CuAl0.893B0.107Se2 (I-42d, #122), random-alloy phase; DFT-r2SCAN; ΔE$_{f}$: -0.68 eV per atom
CuZn$_{2}$AlSe$_{4}$(110) (I$\bar{4}$2m, No. 121), Zn$_{2}$Se$_{2}$-terminated, with CuAlSe$_{2}$ beneath and, on the other side, CuAlSe$_{2}$-terminated, with Zn$_{2}$Se$_{2}$ beneath; DFT-r2SCAN; mean E$_{surf}$: 0.47 J/m^2; directionally averaged mean tensile surface stress f: 0.4 N/m
CaRu2Ge2 (I4/mmm), (103) surface, ending in Ru over Ge; DFT-r2SCAN; half the trace of the surface stress tensor (tensile positive): 1.2 N/m
Ba3Lu4O9 (R32), (0001) surface, ending in Lu over 3 O, from the bulk band edges; DFT-HSE06; electron affinity (EA): -1.99 eV
GdYO$_{3}$(012) (Pnma, No. 62), YO-terminated, with O beneath, from the bulk band edges; DFT-r2SCAN; electron affinity (EA): 0.23 eV
MgAl2TiO6 (R3), Ga on Ti's site, in the growth that favours it most; r2SCAN with HSE06 band edges (remark: further charges may be stable); formation energy with the Fermi level at midgap: 0.43 eV
Hg$_{3}$CdS$_{4}$(101) (I$\bar{4}$2m, No. 121), terminated by half a plane of Hg, with S, Hg, S and Cd beneath; r2SCAN+rVV10; surface relaxation Δz of the outer Hg atoms (relative to the slab center, outward positive): -1.06 Å
SrWO$_{4}$ (P4/nbm, No. 125), point defect O$_\text{i}$; r2SCAN with HSE06 band edges (remark: further charges may be stable); emission FWHM at 300 K for electron capture in charge state -1: 0.80 eV